First-principles data

crystal; space group; theory; result
FrCuAm2S4; Cmcm; r²SCAN+rVV10; "Cu local moment -0.17 μB; Am local moment 5.95 μB"
SrCu₉Si₂; I4₁/amd, No. 141; DFT (r2SCAN); "occupation n_3d per Cu atom 9.8; occupied Cu 3d band centre relative to EF -3.24 eV; occupation n_3p per Si atom 3.6; occupied Si 3p band centre relative to EF -4.00 eV"
Na₂ZnSn₃; Cm, No. 8; DFT (r2SCAN); "400–700 nm absorption cross section per volume of a sphere in water in the small-particle limit 10 μm²/μm³; 700–1350 nm absorption cross section per volume of a sphere in water in the small-particle limit 3.9 μm²/μm³"
Nb₂CuGa₃; P6₃/mmc, No. 194; DFT (r2SCAN); "unscreened plasma frequency 2.50 eV; vF,rms 4.14 ×10⁵ m/s; ρλ 34.1 ×10⁻¹⁶ Ω m²; smallest principal plasma frequency 2.09 eV; ωp,max 3.16 eV; ρλ along the most favorable axis 22.3 ×10⁻¹⁶ Ω m²"